First-principles data

crystal, case, functional, remark, result
H_i close to the Si(110)–SiO2 boundary, "3.4 Å into the Si from interface 2, bonded to 2 Si at charge +1, bonded to 1 Si at charge -1", r2SCAN, one site in one model; a metastable level in HSE06; its depth differs with its charge; the same calculation in HSE06 missed its lab check, transition level above valence band of Si (+1/0) 0.59 eV; transition level above valence band of Si (0/-1) 0.74 eV
O vacancy near the interface of HfO2/SiO2 on Si(110), "2.2 Å into the amorphous SiO2 from interface 2, the first interface of SiO2 with HfO2, at a site bonded to 1 Hf + 1 Si", HSE06, one site in one model; one charge is only metastable; this method missed its lab check, transition level above valence band of Si (+2/+1) -0.96 eV; transition level below conduction band of Si (+2/+1) 2.09 eV; transition level above valence band of amorphous SiO2 (+2/+1) 2.68 eV; transition level below conduction band of amorphous SiO2 (+2/+1) 4.79 eV; transition level above valence band of amorphous HfO2 (+2/+1) 1.89 eV; transition level below conduction band of amorphous HfO2 (+2/+1) 3.66 eV